| Compound | Space group | Theory | Result |
|---|---|---|---|
| Ba2ErCu4O8 | Cmmm | DFT-r2SCAN | Ba 5p orbital occupancy per atom 5.9; occupied Ba 5p band centre relative to E_F -11.39 eV; Er 5d orbital occupancy per atom 1.2; occupied Er 5d band centre relative to E_F -3.88 eV; Cu 3d orbital occupancy per atom 9.2; occupied Cu 3d band centre relative to E_F -2.87 eV |
| CsH2ICl8 | P-1 | r2SCAN+rVV10 | Cs 5p orbital occupancy per atom 6.0; normalized first moment of the occupied Cs 5p projected density of states about the VBM -5.96 eV; H 1s orbital occupancy per atom 0.4; normalized first moment of the occupied H 1s projected density of states about the VBM -4.91 eV; I 5p orbital occupancy per atom 3.3; Cl 3p orbital occupancy per atom 5.4 |
| LaPt | Pnma | DFT-r2SCAN | La 5d orbital occupancy per atom 2.1; occupied La 5d band centre relative to E_F -2.70 eV; La 4f orbital occupancy per atom 0.2; occupied La 4f band centre relative to E_F -2.59 eV; Pt 5d orbital occupancy per atom 8.9; occupied Pt 5d band centre relative to E_F -3.35 eV |
| Ba2InGa4Al3 | P-4m2 | DFT-r2SCAN | Ga 4s orbital occupancy per atom 1.2; occupied Ga 4s band centre relative to E_F -6.45 eV; Ga 4p orbital occupancy per atom 2.4; occupied Ga 4p band centre relative to E_F -2.88 eV; Al 3p orbital occupancy per atom 2.2; occupied Al 3p band centre relative to E_F -3.29 eV |
| Bi3SBr7 | P3m1 | r2SCAN+rVV10 | Bi 6s orbital occupancy per atom 2.0; normalized first moment of the occupied Bi 6s projected density of states about the VBM -9.37 eV; Bi 6p orbital occupancy per atom 2.1; S 3p orbital occupancy per atom 4.6; normalized first moment of the occupied S 3p projected density of states about the VBM -1.61 eV; Br 4p orbital occupancy per atom 5.3 |
| CaBiSc2O6 | R3 | DFT-r2SCAN | O 2p orbital occupancy per atom 5.0; normalized first moment of the occupied O 2p projected density of states about the VBM -2.54 eV |
| C13H9NO5 | P-1 | r2SCAN+rVV10 | N 2p orbital occupancy per atom 3.4; normalized first moment of the occupied N 2p projected density of states about the VBM -6.10 eV |
| CuScSnSeS2 | Cmcm | DFT-r2SCAN | Se 4p orbital occupancy per atom 4.8; normalized first moment of the occupied Se 4p projected density of states about the VBM -3.25 eV; S 3p orbital occupancy per atom 4.8; normalized first moment of the occupied S 3p projected density of states about the VBM -3.30 eV |